Simulation summary

crystal	space group	functional	remark	result	measured
cubic LiBr(100)/rhombohedral NaLuS2(10-14) junction	-	r2SCAN+rVV10 with HSE06 band edges	-	valence band offset of LiBr with respect to NaLuS2 -1.22 eV; conduction band offset of LiBr with respect to NaLuS2 1.66 eV	-
cubic Ar(100)/rhombohedral B6O(01-12) junction	-	r2SCAN+rVV10 with HSE06 band edges	-	valence band offset of Ar with respect to B6O -4.64 eV; conduction band offset of Ar with respect to B6O 2.97 eV	-
tetragonal NbP(001) deposited on monoclinic NiWO4(010)	-	r2SCAN+rVV10 with HSE06 band edges	this method failed a lab check: a barrier's change between two metals on one substrate	electron Schottky barrier 0.526 eV; hole Schottky barrier 3.36 eV	-
cubic LaCd(100) on GaSe(0001) [P63/mmc], coincidence cell 2	-	r2SCAN+rVV10	this method failed a lab check: work of separation	interfacial work of separation 1.97 J m-2	-
orthorhombic Y3Ge5(001) deposited on monoclinic Sc2Si2O7(110)	-	r2SCAN+rVV10 with HSE06 band edges	this method failed a lab check: a barrier's change between two metals on one substrate	electron Schottky barrier 1.92 eV; hole Schottky barrier 4.47 eV	-
Fm-3m ThSe(100) on Fm-3m Al(100)	-	r2SCAN+rVV10	-	interfacial work of separation 1.33 J m-2; shortest interatomic distance across the interface 2.86 Å; CPD -1.71 eV	-
CdSe(0001) covered by VSi2	-	r2SCAN with HSE06 band edges	this method failed a lab check: a barrier's change between two contacts on one III–V crystal; this method failed a lab check: a barrier's change between two nitrides or other such compounds on Si or Ge	electron Schottky barrier -0.343 eV; hole Schottky barrier 1.76 eV	-
vertical PtTeSe/PtSTe heterostructure of monolayers	-	r2SCAN+rVV10 with HSE06 band edges	this method failed a lab check: barrier for holes	valence band offset of PtSTe with respect to PtTeSe 0.425 eV	-
cubic BeSe(100) on cubic SrO(100)	-	r2SCAN+rVV10	-	interfacial work of separation 1.74 J m-2; shortest interatomic distance across the interface 1.53 Å; interface dipole potential 3.28 eV	-
P4/nmm PrOI(001) on P31c Ge3N4(10-10)	-	r2SCAN+rVV10	-	interfacial work of separation 0.325 J m-2; shortest interatomic distance across the interface 2.91 Å; interface dipole potential -1.03 eV	-
cubic PbSe(110)/orthorhombic BeAl2O4(010) junction	-	r2SCAN+rVV10 with HSE06 band edges	-	valence band offset of PbSe with respect to BeAl2O4 3.90 eV; conduction band offset of PbSe with respect to BeAl2O4 -4.19 eV	-
TiO2(100) [P42/mnm]/trigonal SiO2(10-11) junction, coincidence cell 2	-	r2SCAN+rVV10 with HSE06 band edges	-	conduction band offset of TiO2 with respect to SiO2 -3.55 eV	-
WSi2 on AlP(001)	-	r2SCAN with HSE06 band edges	this method failed a lab check: a barrier's change between two contacts on one III–V crystal; this method failed a lab check: a barrier's change between two nitrides or other such compounds on Si or Ge	electron Schottky barrier 0.749 eV; hole Schottky barrier 1.51 eV	-
monoclinic ZrSe3(001)/tetragonal CuGaS2(110) junction	-	r2SCAN+rVV10 with HSE06 band edges	-	valence band offset of ZrSe3 with respect to CuGaS2 0.0511 eV; conduction band offset of ZrSe3 with respect to CuGaS2 -1.19 eV	-
orthorhombic ZrSi2(001) on cubic Cu3NbS4(110)	-	r2SCAN+rVV10	this method failed a lab check: work of separation	interfacial work of separation 1.43 J m-2	-
tetragonal ZrSiS(001) on cubic GaP(100)	-	r2SCAN+rVV10	-	shortest interatomic distance across the interface 2.71 Å; interface dipole potential -0.332 eV	-
cubic Ag(100) on cubic ScS(100)	-	r2SCAN+rVV10	-	interfacial work of separation 1.15 J m-2; shortest interatomic distance across the interface 2.65 Å; CPD 1.67 eV	-
monoclinic Ba2Bi2O5(100) on monoclinic LuNbO4(110)	-	r2SCAN+rVV10	-	interfacial work of separation 0.920 J m-2; shortest interatomic distance across the interface 2.13 Å; interface dipole potential -0.317 eV	-
vertical MoSSe/HfSe2 heterostructure of monolayers	-	r2SCAN+rVV10 with HSE06 band edges	-	conduction band offset of MoSSe with respect to HfSe2 1.08 eV	-
BAs(001) covered by Pb	-	r2SCAN with HSE06 band edges	this method failed a lab check: a barrier's change between two contacts on one III–V crystal; this method failed a lab check: a barrier's change between two nitrides or other such compounds on Si or Ge	electron Schottky barrier 1.42 eV; hole Schottky barrier 0.336 eV	-
cubic Au(111) on tetragonal Si3Ge(210) [diamond structure (310)], coincidence cell 2	-	r2SCAN+rVV10	-	shortest interatomic distance across the interface 2.38 Å; interface dipole potential 0.446 eV	-
Pm-3m CoAl(110) on I-42d CuAlTe2(103), fit 4	-	r2SCAN+rVV10	this method failed a lab check: work of separation	interfacial work of separation 1.78 J m-2	-
NiAs-type TiSb	P63/mmc	DFT-r2SCAN	-	formation energy from the elements -0.57 eV atom⁻¹	formation enthalpy = -140.6 kJ/mol (combustion calorimetry)
orthorhombic HfSi2(021) on cubic Cu3Au(110), coincidence cell 2	-	r2SCAN+rVV10	-	interfacial work of separation 2.75 J m-2; shortest interatomic distance across the interface 2.16 Å; CPD 0.389 eV	-
vertical PtTe2/PtS2 heterostructure of monolayers	-	r2SCAN+rVV10 with HSE06 band edges	this method failed a lab check: barrier for holes	valence band offset of PtS2 with respect to PtTe2 -2.16 eV	-
Ir(001) bonded to Ga2O3(0001) (corundum structure)	-	r2SCAN+rVV10 with HSE06 band edges	-	electron Schottky barrier 2.21 eV	Ir on Ga2O3 (β): Schottky barrier for electrons = 1.29 eV (n-type, e-beam evaporated contact, ideality factor 1.45, I-V)
tetragonal In(101) on orthorhombic AuSn4(001), coincidence cell 4	-	r2SCAN+rVV10	-	interfacial work of separation 0.999 J m-2; shortest interatomic distance across the interface 2.92 Å; CPD -0.309 eV	-
rhombohedral InSe(0001)/cubic InP(111)B junction	-	r2SCAN+rVV10 with HSE06 band edges	-	valence band offset of InSe with respect to InP 0.462 eV; conduction band offset of InSe with respect to InP 0.204 eV	-
orthorhombic LaYO3(100) on tetragonal CuInSe2(110)	-	r2SCAN+rVV10	-	interfacial work of separation 1.14 J m-2; shortest interatomic distance across the interface 1.96 Å; interface dipole potential -0.906 eV	-
monoclinic ZrTe3(10-1) on cubic CaF2(110)	-	r2SCAN+rVV10	this method failed a lab check: work of separation	interfacial work of separation 0.333 J m-2	-
orthorhombic Ta2ScC3	Immm	DFT-r2SCAN	-	energy released on reaction with solid magnesium 0.00 eV per Mg atom; first-step mass gain due to Mg uptake 0.0 %	-
cubic NiSi2(111) on orthorhombic Ca3AsN(100), coincidence cell 4	-	r2SCAN+rVV10	this method failed a lab check: work of separation	interfacial work of separation 1.25 J m-2	-